Computed values

zinc-blende InP in F-43m, Mo on In's site, charge +1, 2 unpaired electrons, no free-carrier scattering, 1e20 defects/cm³
functional: r²SCAN + T-matrix and Boltzmann transport
remark: this method missed its lab check on dopants that give free carriers; leaves out scattering by the defect's spin or reorientation
average phonon-defect scattering rate at 0.5 THz due to the mass difference only: 0.0014 ns⁻¹
average phonon-defect scattering rate at 1 THz due to the mass difference only: 0.031 ns⁻¹
average phonon-defect scattering rate at 1.5 THz due to the mass difference only: 0.32 ns⁻¹
average phonon-defect scattering rate at 2 THz due to the mass difference only: 2.7 ns⁻¹
average phonon-defect scattering rate at 3 THz due to the mass difference only: 5.8 ns⁻¹

α-cristobalite SiO2(101) with 4.9 single silanols per nm², C atom (in C4H10Al; bonded to 2 H, C and Al; C-C 1.54 Å, C-Al 1.96 Å) of the adsorbed product of the step O-H* + AlEt3 → O-AlEt2* + C2H6, coverage 0.61 per nm²
functional: PBEsol ΔSCF on r²SCAN+rVV10 geometries
remark: not checked against measurements; the product may have lower forms
C 1s core-level shift vs. C bonded to 2 H, C and Al in gas-phase Al(C2H5)3: -0.76 eV

H2O adsorbate on a hydroxylated TiO2(001) anatase surface with a terminal OH coverage of 4.7 per nm², coverage 0.78 per nm², intact
functional: r²SCAN+rVV10
remark: the real surface's reconstruction is left out
Q_Bader(adsorbate), net: 0.03 e
adsorption-induced change in vacuum level, ΔE_vac: -0.16 eV

adsorbate-free Co(0001) surface, ordered monolayer of the alkyne C6H10 (R-C≡CH → RCC* + ½ H2, R = butyl), 5.44 molecules per nm², 2 per cell
functional: r²SCAN+rVV10 on rev-vdW-DF2 geometries
remark: not checked against measurements; uncertain by about 0.2 μB
adsorption-induced change in the spin magnetic moment of the ferromagnetic slab: -0.5 μB per molecule

pair of neutral N and Cl atoms in vacuum, lowest electronic state found, the interaction energy over the bare nuclei's repulsion
functional: scalar-relativistic r²SCAN
remark: not checked against measurements
screening function φ(0.1 Å): 0.522
screening function φ(0.125 Å): 0.459
screening function φ(0.15 Å): 0.408
screening function φ(0.2 Å): 0.327
screening function φ(0.25 Å): 0.262
screening function φ(0.3 Å): 0.208

low-density non-crystalline InGaZnO4 (mass density 5.53 g/cm³), O atom (bonded to 1 Ga and 3 Zn at 1.89 to 2.31 Å), defect-free, quenched sample 2
functional: r2SCAN
remark: such values missed their lab check; a learned potential made the glass
¹⁷O quadrupole coupling C_Q (eQV_zz/h): 3.98 MHz
quadrupolar asymmetry: 0.39

gaseous CH3OO⁺, cation of: methylperoxyl radical
functional: ωB97M-V//ωB97X-D3(BJ)
remark: the ion is at best metastable
ground-state spin multiplicity (2S + 1): 3

an extra Cu atom in amorphous Ti37Al27C36, relaxed from the largest voids, mean over sites
functional: RPBE on r²SCAN geometries
remark: the same calculation in r2SCAN missed its lab check; a learned potential made the glass; other atoms move most in some hops; single hops understate the barrier to diffusion
single-hop diffusion barrier, easiest hop: 0.92 eV
E_sol at the TS of the minimum-barrier hop (vs. bulk Cu): 0.85 eV

CH3CH2CH2CH2 adsorbed on the (110) facet of Mo3Si with Si as the terminating layer
functional: rev-vdW-DF2
adsorbate net charge from Bader charge analysis: -0.59 e
adsorption-induced work function shift Δφ for a surface area of 1.35 nm² per adsorbate: -0.37 eV
highest unscaled harmonic adsorbate frequency ω_max: 3006 cm^-1

adsorbate-free Ru(0001), one impact of a neutral 25 eV Ar atom, incident along the normal, aimed at a point 0.1 Å from the middle of the widest gap between the top atoms, on a line that passes 1.46 Å from Ru at the top and 1.58 Å from Ru at the top, slab at 0 K, depths below the host's highest atom, negative above it
functional: r²SCAN molecular dynamics
remark: one trajectory, not a mean
instantaneous penetration depth of the projectile at 35.8 fs: -0.56 Å
instantaneous penetration depth of the projectile at 66.7 fs: -0.80 Å
instantaneous penetration depth of the projectile at 86.5 fs: -1.45 Å
instantaneous penetration depth of the projectile at 103.6 fs: -2.10 Å
instantaneous penetration depth of the projectile at 120.1 fs: -2.75 Å
instantaneous penetration depth of the projectile at 136.4 fs: -3.39 Å

amorphous InZnO_x (In/Zn = 1/5), Zn atom (bonded to 3 O at 1.91 to 1.97 Å), defect-free, quenched sample 2
functional: r²SCAN with semicore states
remark: such values missed their lab check; a learned potential made the glass
⁶⁷Zn quadrupolar coupling constant C_Q: 46.5 MHz

B at the Σ5 (310)[001] symmetric tilt grain boundary in fcc Ir, interstitial, 1.07 solute atoms per nm²
functional: PBEsol+SOC + Landauer transport
remark: the same calculation in r2SCAN missed its lab check on pure metals' clean boundaries; may not be converged
change in specific resistance relative to the clean grain boundary: -0.006 fΩ m²
specific resistance: 0.819 fΩ m²
electron reflection coefficient R (mean): 61.5 %
Landauer conductance per unit area: 0.7510 ×10¹⁵ S/m²